{"compound": "α-Al2O3", "space_group": "No. 167", "system": "temperature: 300, bands: hse06, carriers: electrons, doping: 19", "method": "strained cells' levels (r2SCAN, without spin-orbit coupling)", "electrons' deformation potential [eV]": 11.5}
{"compound": "Ba2SrNi3O9", "space_group": "R-3c", "system": "temperature: 600, bands: hse06, carriers: electrons, doping: 19", "method": "strained cells' levels (r2SCAN, without spin-orbit coupling)", "electrons' deformation potential [eV]": 0.9}
{"compound": "GaAsO4", "space_group": "No. 109", "system": "temperature: 300, bands: hse06, carriers: electrons, doping: 19", "method": "strained cells' levels (r2SCAN, without spin-orbit coupling)", "electrons' deformation potential [eV]": 8.5}
{"compound": "O1-NiO2", "space_group": "No. 164", "system": "temperature: 600, bands: hse06, carriers: electrons, doping: 19", "method": "strained cells' levels (r2SCAN, without spin-orbit coupling)", "electrons' deformation potential [eV]": 2.3}